First-principles data

ZrTa2Si2 in P4/mbm, point defect Hf_Zr, 1/6 substitution
functional: r²SCAN
density of states within about 0.4 eV of the Fermi level: 0.280 states/eV per atom

cubic BaNbO3
functional: r2SCAN+D3(BJ)-ATM+SOC
remark: doubtful
density of states within about 0.4 eV of the Fermi level: 0.289 states/eV per atom